DFT results

PET-OMat-S (machine-learned potential) run on tetragonal Ge3N4 (germanium nitride) (space group I41/amd, no. 141), Nb-on-Ge substitution (4-fold site), 1 in 12 finished: substitution energy = -1.08 eV
PBEsol run on cubic TaVFe4 (space group F-43m, no. 216) (remark: doubtful) finished: cell parameter a = 6.576 Å
HSE06 run on tetragonal ordered KNaSe0.5Te0.5 (space group P4mm, no. 99), As-on-Te substitution, 1 in 8 finished: calculated HOMO-LUMO energy gap ΔEHL = 1.096 eV, M_tot per cell = 1 Bohr magnetons, largest atomic spin magnetic moment = 0.335 Bohr magnetons
MN12-SX run on orthorhombic ordered Ba0.75Sr0.25O (space group Cmmm, no. 65) finished: calculated band-gap energy = 3.14 eV